## IrIn5 in I4/mcm
r2SCAN meta-GGA results
a: 7.167 Å
c lattice constant: 10.62 Å

## rhombohedral Ta3V3Si2 in #155
DFT-LDA results
volume per atom: 14.2 Å^3/atom

## hexagonal YZn2Ga in #194
DFT (PBEsol) results
formation energy: -0.41 eV/atom

## (001)-oriented tetragonal Mg4In4Sn surface in #139, 4.4 Å slab
PBEsol+D3(BJ) results
remark: doubtful: it includes the strain energy of another functional's geometry
surface energy σ: 0.93 J m-2

## triclinic Sc5Ir3 in #2, neutral iridium-site vacancy (9-fold site), Sc-rich case, periodic cell with 32 atoms
r2SCAN meta-GGA results
ΔEf: 0.38 eV

## hexagonal MoRuGe in #187
r2SCAN+D3(BJ)+SOC results
calculated E_gap: 0.00 eV

## (101)-oriented tetragonal W3RuIr2 surface in #123, 10.7 Å slab
DFT (PBEsol) results
surface energy σ: 3.54 J m-2

## orthorhombic ordered K0.25Na1.75O in #44
DFT (PBEsol) results
remark: doubtful
hole effective mass (harmonic mean over directions): 4.360 m0

## (110)-oriented monoclinic Y3Cu4Zn2 surface in #12, 15.5 Å slab
r2SCAN meta-GGA results
surface energy σ: 1.27 J m-2

## (110)-oriented cubic HfAgCuIn surface in #216, 13.8 Å slab
optB88-vdW results
remark: doubtful: it includes the strain energy of another functional's geometry
surface energy σ: 1.21 J m-2

## rock-salt AgCl in Fm-3m, Co substituting for Ag, 1 in 16
HISS results
calculated energy gap between occupied and unoccupied states: 1.523 eV
net spin magnetisation per cell: 2 μ_B
largest single-site spin moment (m_max): 1.936 μ_B

## CaV2O6 in C2/c
DD-RSH-CAM results
calculated widest DOS gap near the Fermi level EF: 6.974 eV
calculated energy gap between occupied and unoccupied states: 6.974 eV

## rhombohedral Ti4Pt4GeSi3 in #160
r2SCAN+rVV10 results
calculated widest DOS gap near the Fermi level EF: 1.089 eV
calculated energy gap between occupied and unoccupied states: 1.089 eV

## trigonal InMnGaF6 in #149, neutral interstitial hydrogen, simulation box of 27 atoms
Hartree-Fock results
net spin magnetisation per cell: 14 μ_B
largest single-site spin moment (m_max): 4.580 μ_B

## SnN2 in Pa-3
MACE-MPA-0 (machine-learned potential) results
formation energy: 0.45 eV/atom

## monoclinic ordered MoSe0.5S1.5 in #6, atomically thin sheet, 3-layer stack
HSE06+D3 results
remark: doubtful
ionization energy: 6.18 eV

## trigonal BaVAsO6 in #149
r2SCAN meta-GGA results
a: 4.983 Å
c lattice constant: 5.750 Å

## orthorhombic W2MoReS8 in #44, neutral molybdenum interstitial, simulation box of 24 atoms
DFT-LDA results
remark: doubtful: the cells may differ in a second way, such as a distortion that only some of them made, so their differences needn't come from the stated change
density of electronic states g(E) within roughly 0.4 eV on either side of the Fermi level: 0.317 states/eV per atom

## tetragonal Sr2AlO3H in #107, gallium-on-aluminum substitution, on 1 of 9 sublattice sites
DD-RSH-CAM results
calculated widest DOS gap near the Fermi level EF: 6.936 eV
calculated energy gap between occupied and unoccupied states: 6.936 eV

## tetragonal Sc2VRh5B2 in #127, neutral rhodium-site vacancy (4-fold site), simulation box of 40 atoms
r2SCAN meta-GGA results
density of electronic states g(E) within roughly 0.4 eV on either side of the Fermi level: 0.433 states/eV per atom
electron spin polarization in an energy window around EF: 33.82 %
net spin magnetisation per cell: 5.77 μ_B
largest single-site spin moment (m_max): 1.241 μ_B

## LiLa2FeO6 in R-3
DD-RSH-CAM results
remark: not the ground state
calculated widest DOS gap near the Fermi level EF: 1.892 eV
calculated energy gap between occupied and unoccupied states: 1.892 eV
largest single-site spin moment (m_max): 3.447 μ_B

## monoclinic MoReS4 in #12, atomically thin sheet, layer count 1
MACE-MPA-0 (machine-learned potential) results
remark: doubtful: it includes the strain energy of another functional's geometry
formation energy: -0.62 eV/atom

## Mn2Fe5Co in I4mm, (100) surface, 5.9 Å film
DFT (PBEsol) results
net spin moment: 1.98 Bohr magnetons per atom

## monoclinic Bi5SbSe3Te6 in #8
SCAN+rVV10 results
remark: doubtful: it includes the strain energy of another functional's geometry
formation energy: -0.19 eV/atom